Simulation summary

[LDA] Y3ScSi6N8O6 (space group #8) (remark: doubtful: it includes the strain energy of another functional's geometry): energy of mixing from Y2Si3N4O3 and Sc2Si3N4O3 in the P-421m structure = 1.461 meV/atom
[LDA] YSc3Si6N8O6 (space group #8) (remark: doubtful: it includes the strain energy of another functional's geometry): energy of mixing from Y2Si3N4O3 and Sc2Si3N4O3 in the P-421m structure = 0.921 meV/atom